At the GFN1-xTB (tight binding) level, Pb4HgSe4Te in I4mm shows a volume of 26 A^3/atom.

At the TASK level, a neutral nitrogen vacancy (site 4 of 4) in Al2InN3 in R3 (24-atom cell) shows a net μ_spin per cell of 0.998 μ_B and a largest single-site spin moment (m_max) of 0.056 μ_B.